{"compound": "K2MgSe2", "space_group": "Ibam", "system": "(130) surface", "method": "r²SCAN+rVV10", "surface energy [J/m2]": 0.4}
{"compound": "Cu2ZnSe2", "space_group": "P-4m2", "system": "(111) surface", "method": "DFT-r2SCAN", "surface energy [J/m2]": 0.2}
{"compound": "Hf9Ta7N24", "space_group": "R3", "system": "(11-20) surface", "method": "DFT-r2SCAN", "surface energy [J/m2]": 1.7}
{"compound": "SrBaSiO4(010) surface", "space_group": "Pnma", "method": "DFT-r2SCAN", "surface energy [J/m2]": 0.9}
{"compound": "ordered TiGe0.25Si1.75(312) surface", "space_group": "I212121", "method": "DFT-r2SCAN", "surface energy [J/m2]": 1.8}
{"compound": "Ca3NaSiS3(001) surface", "space_group": "Pban", "method": "DFT-r2SCAN", "surface energy [J/m2]": 0.3}
{"compound": "Na6SeS5", "space_group": "P31m", "system": "(10-12) surface", "method": "r²SCAN+rVV10", "surface energy [J/m2]": 0.5}
{"compound": "PbGaTlHf4N2(0001) surface", "space_group": "P3m1", "method": "DFT-r2SCAN", "surface energy [J/m2]": 1.1}
{"compound": "Zr2Mo3C5", "space_group": "Cmcm", "system": "(112) surface", "method": "DFT-r2SCAN", "surface energy [J/m2]": 2.5}
{"compound": "La2Tl5Sn3", "space_group": "Cmmm", "system": "(010) surface", "method": "DFT-r2SCAN", "surface energy [J/m2]": 0.3}
{"compound": "AlNaGeO4(112) surface", "space_group": "I-4", "method": "DFT-r2SCAN", "surface energy [J/m2]": 1.4}
{"compound": "V6Ni16Si7", "space_group": "Fm-3m", "system": "(100) surface", "method": "DFT-r2SCAN", "surface energy [J/m2]": 2.4}
{"compound": "ScMg2CuTe4(110) surface", "space_group": "I-4", "method": "r²SCAN+rVV10", "remark": "may be polar", "surface energy [J/m2]": 0.5}
{"compound": "InAlO3", "space_group": "R-3", "system": "(2-1-13) surface", "method": "DFT-r2SCAN", "surface energy [J/m2]": 1.5}
{"compound": "Ta2Th3N7(110) surface", "space_group": "I4/mmm", "method": "DFT-r2SCAN", "remark": "perhaps lowered by a distortion", "surface energy [J/m2]": 2.6}
{"compound": "Ru5WSc4(501) surface", "space_group": "P4/m", "method": "DFT-r2SCAN", "surface energy [J/m2]": 2.5}
{"compound": "Cu2BaSi2(110) surface", "space_group": "I4/mmm", "method": "DFT-r2SCAN", "surface energy [J/m2]": 0.8}
{"compound": "HfPt5Si", "space_group": "P4/mmm", "system": "(001) surface", "method": "DFT-r2SCAN", "surface energy [J/m2]": 1.5}
{"compound": "GaAuO2(01-12) surface", "space_group": "R-3m", "method": "DFT-r2SCAN", "surface energy [J/m2]": 0.8}
{"compound": "In2Ti4C3(0001) surface", "space_group": "P63/mmc", "method": "r²SCAN+rVV10", "surface energy [J/m2]": 0.8}
{"compound": "SnGe2(111) surface", "space_group": "Pmma", "method": "DFT-r2SCAN", "surface energy [J/m2]": 0.8}
{"compound": "Zn4Ba4Ge19(111) surface", "space_group": "I-43m", "method": "DFT-r2SCAN", "remark": "may be polar", "surface energy [J/m2]": 0.8}
{"compound": "LaNiRu", "space_group": "Imma", "system": "(101) surface", "method": "DFT-r2SCAN", "surface energy [J/m2]": 1.3}
{"compound": "beta-silver gallium oxide(110) surface", "method": "DFT-r2SCAN", "surface energy [J/m2]": 0.9}